TS2 for cleavage of the Ga–As bond of the GaAs model cluster GaCl$_{2}$(H$_{2}$O)-AsH$_{2}$ by HBr in water, 3 further explicit waters, etchant at 1 mol/L, its parts already together, a path on which the metal first binds the new group; at this point: H transfer / B3LYP-D4/C-PCM / r(Ga–As_leaving): 2.439 angstrom / imaginary frequency (absolute value): 808 cm^-1